{"formula": "Ti6GeSi2", "sg": "P-62m", "case": "(10-10) surface, 17.8 Å film", "xc": "r2SCAN meta-GGA", "electronic density of states near the Fermi level (within about 0.2 eV) [states/eV per atom]": 0.765}
{"formula": "Pd2Au2Bi(100) surface", "sg": "P4/mbm, tetragonal", "case": "t_film = 7.2 Å", "xc": "r²SCAN+SOC", "electronic density of states near the Fermi level (within about 0.2 eV) [states/eV per atom]": 0.430}
{"formula": "FeCo3Pt(010) surface", "sg": "P2_1/m, monoclinic", "case": "t_film = 5.4 Å", "xc": "EV93", "electronic density of states near the Fermi level (within about 0.2 eV) [states/eV per atom]": 1.122, "spin polarisation near the Fermi level [%]": -66.88, "largest local spin magnetic moment μ_spin [μ_B]": 3.067}
{"formula": "SrPdAl3(100) surface", "sg": "I4mm, tetragonal", "case": "t_film = 8.7 Å", "xc": "r2SCAN meta-GGA", "remark": "doubtful", "electronic density of states near the Fermi level (within about 0.2 eV) [states/eV per atom]": 0.458}
{"formula": "Ag3Sn", "sg": "I4/mmm", "xc": "r2SCAN meta-GGA", "electronic density of states near the Fermi level (within about 0.2 eV) [states/eV per atom]": 0.276, "mean Fermi velocity ⟨v_F⟩ [10⁵ m/s]": 9.585}
{"formula": "Ni4Zn3Ge", "sg": "I4/mmm", "xc": "r2SCAN meta-GGA", "electronic density of states near the Fermi level (within about 0.2 eV) [states/eV per atom]": 0.526}
{"formula": "La2Cu2O5(010) surface", "sg": "Pbam, orthorhombic", "case": "t_film = 15.6 Å", "xc": "HSE06 hybrid DFT", "electronic density of states near the Fermi level (within about 0.2 eV) [states/eV per atom]": 0.199}
{"formula": "Ag3Al", "sg": "C2/m", "xc": "r2SCAN meta-GGA", "electronic density of states near the Fermi level (within about 0.2 eV) [states/eV per atom]": 0.259}